First-principles data

[r2SCAN] Au5Mg5SrBa (Pmmm, #47): formation energy = -0.6 eV/atom
[r2SCAN] AuPt (R-3m, #166): formation energy = 0.0 eV/atom
[PBEsol] Cs2HfClBr5 (I4mm): formation energy = -1.9 eV/atom
[HSE06+D3(BJ)] C5H4N2O3Te2 (P-1, #2): formation energy = -0.2 eV/atom